Relaxed structures from a DFT study of the aqueous cleavage of the Si-Cl bond of Si(SiH3)3-Cl (a cluster model of silicon after a halogen's etch) by HF; 2 further explicit waters

They can include metastable forms and fragments. Learned potentials proposed many of the starting structures.

The reactants' complex (1 Cl, 1 F, 14 H, 2 O and 4 Si atoms, singlet), relaxed in B3LYP-D4 in a continuum of water:
22
pbc="F F F"
Si 0.083 -2.774 0.435
Si 1.267 -0.751 0.27
Si 1.297 0.287 -1.836
Si 0.973 0.707 2.092
Cl 3.315 -1.416 0.403
F -2.428 -1.042 -1.813
O -1.506 2.867 -0.31
O -1.523 0.213 0.107
H 0.747 -3.608 1.472
H 0.14 -3.498 -0.862
H -1.335 -2.57 0.819
H 1.714 -0.717 -2.851
H 2.316 1.37 -1.798
H -0.007 0.867 -2.232
H 0.709 2.089 1.612
H -0.165 0.265 2.939
H 2.207 0.72 2.919
H -2.078 -0.526 -1.041
H -1.424 3.064 -1.257
H -0.685 3.206 0.082
H -2.065 0.049 0.896
H -1.553 1.197 -0.047

The products' complex (1 Cl, 1 F, 14 H, 2 O and 4 Si atoms, singlet), relaxed in B3LYP-D4 in a continuum of water:
22
pbc="F F F"
Si -1.314 0.44 1.738
Si 0.989 0.643 1.321
Si 1.715 2.847 0.947
Si 1.886 -0.934 -0.171
Cl -0.282 1.387 -1.283
F 1.695 0.243 2.792
O -1.86 -2.793 -1.077
O -1.346 -0.955 -2.688
H -2.023 1.735 1.579
H -1.959 -0.573 0.865
H -1.516 -0.005 3.15
H 2.526 2.96 -0.292
H 2.578 3.274 2.087
H 0.579 3.801 0.869
H 2.657 -0.287 -1.263
H 2.825 -1.826 0.572
H 0.839 -1.799 -0.768
H -2.17 -0.692 -3.14
H -1.018 -3.191 -0.795
H -2.241 -2.416 -0.265
H -0.988 -0.132 -2.184
H -1.572 -1.724 -1.993

An intermediate (1 Cl, 1 F, 14 H, 2 O and 4 Si atoms, singlet), relaxed in B3LYP-D4 in a continuum of water:
22
pbc="F F F"
Si 0.314 -0.608 -2.066
Si 0.719 -0.733 0.233
Si 2.665 -1.81 0.953
Si -1.139 -0.753 1.655
Cl -0.055 -3.213 -0.159
F 1.234 0.943 0.496
O -2.518 2.074 -0.613
O -0.248 2.94 -0.085
H 1.149 -1.576 -2.823
H -1.118 -0.875 -2.366
H 0.624 0.755 -2.592
H 3.698 -0.826 1.393
H 3.261 -2.619 -0.142
H 2.384 -2.703 2.107
H -2.386 -1.041 0.901
H -0.984 -1.77 2.728
H -1.322 0.57 2.322
H 0.371 2.178 0.141
H -2.511 1.222 -1.082
H -3.031 1.918 0.198
H 0.105 3.382 -0.88
H -1.211 2.546 -0.317
